Ge2Si3C3Sn2 (R3m, No. 160), +2% biaxial strain in the (0001) plane, other dimensions held; PET-OMat-S (machine-learned potential); E(ε) − E(0): 9.604 meV atom⁻¹; average of the two in-plane principal stresses (tension taken as positive): 4.268 GPa